Calculated properties

We ran r2SCAN on Mn4Co8GaSi3 [R-3m, no. 166] and found that its volume dependence of the magnetic moment, ∂ln m/∂ln V is 0.37 and its modulus of hydrostatic compression is 226 GPa.
When CrPd6Ag [P4/mmm, no. 123] is calculated with r2SCAN, the volume dependence of the magnetic moment, ∂ln m/∂ln V is 0.64 and the modulus of hydrostatic compression is 164 GPa.
We ran r2SCAN+rVV10 on YbTe2 [P4/nmm, no. 129] and found that its volume dependence of the magnetic moment, ∂ln m/∂ln V is 0.17 and its modulus of hydrostatic compression is 47.1 GPa.
When Ba6PtSb2 [P-62m] is calculated with r2SCAN+rVV10, the volume dependence of the magnetic moment, ∂ln m/∂ln V is 7.45 and the modulus of hydrostatic compression is 26.3 GPa.
When Sc2Ni3Ru [P63/mmc, no. 194] is calculated with r2SCAN, the volume dependence of the magnetic moment, ∂ln m/∂ln V is 14.4 and the modulus of hydrostatic compression is 164 GPa.
When FeNi2PdN [P4/mmm, no. 123] is calculated with r2SCAN, the volume dependence of the magnetic moment, ∂ln m/∂ln V is 0.49 and the modulus of hydrostatic compression is 214 GPa.
We ran r2SCAN on Sc2Mn2Ge2C [I4/mmm, no. 139] and found that its volume dependence of the magnetic moment, ∂ln m/∂ln V is 0.91 and its modulus of hydrostatic compression is 96.6 GPa.
When Zr2Cr3Ir [Cmcm] is calculated with r2SCAN, the volume dependence of the magnetic moment, ∂ln m/∂ln V is 2.14 and the modulus of hydrostatic compression is 132 GPa.
We ran r2SCAN on L10 NiPt [P4/mmm] and found that its volume dependence of the magnetic moment, ∂ln m/∂ln V is 0.95 and its modulus of hydrostatic compression is 232 GPa.
We ran r2SCAN on Ta6MoCr [I4/mmm, no. 139] and found that its volume dependence of the magnetic moment, ∂ln m/∂ln V is 7.08 and its modulus of hydrostatic compression is 193 GPa.
When FePtAl [Cmcm, no. 63] is calculated with r2SCAN, the volume dependence of the magnetic moment, ∂ln m/∂ln V is 0.48 and the modulus of hydrostatic compression is 185 GPa.
When Ti4Ni3Ir [R-3m, no. 166] is calculated with r2SCAN, the volume dependence of the magnetic moment, ∂ln m/∂ln V is 5.83 and the modulus of hydrostatic compression is 182 GPa.